* GeSiO4 (Pmn21), (100) surface, 7.0 Å film: DFT (PBE) (remark: doubtful: it includes the strain energy of another functional's geometry) specific surface energy 2.11 J/m²
* osbornite (titanium(III) nitride), (001) surface plane, d_slab = 4.2 Å: DFT (PBE) work function φ 2.62 eV [expt.: TiN (Fm-3m): work function = 4.7 eV]
* Ba3Sr (Fm-3m): r2SCAN meta-GGA bulk modulus 9 GPa
* alpha-PbO2-type germanium(IV) oxide(001) surface (No. 60), d_slab = 9.6 Å: HSE06@PBE E_vac − E_CBM 4.78 eV
* Nb (Im-3m), neutral H interstitial, 32-atom cell, from the pure elements: DFT (PBEsol) formation energy -0.55 eV
* elemental iron (No. 139), neutral nitrogen interstitial (N_i), cell size N_atoms = 32: DFT (PBE) greatest distance moved by any host atom 0.129 Å
* Na2H6SnO6 (R-3), sheet, 2 layers: PBE+D3(BJ) calculated bandgap energy 3.68 eV
* Pt3Au(001) surface (No. 15), d_slab = 9.1 Å: DFT (PBEsol) work function φ 5.72 eV
* L12 PdCu3(111) surface, d_slab = 8.6 Å: WC work function φ 4.91 eV
* Cu3Zn2(001) surface (No. 71), d_slab = 13.3 Å: DFT (PBE) specific surface energy 1.44 J/m²
* Al3As2Sb (P3m1): PET-OMat-S (machine-learned potential) enthalpy of formation -0.34 eV per atom
* antimony selenide iodide (No. 62), phosphorus substituting for selenium (P_Se), 1-in-8 replacement: PBE+D3(BJ) (remark: doubtful) net spin magnetisation per cell 0.284 Bohr magnetons, largest single-site spin moment (m_max) 0.033 Bohr magnetons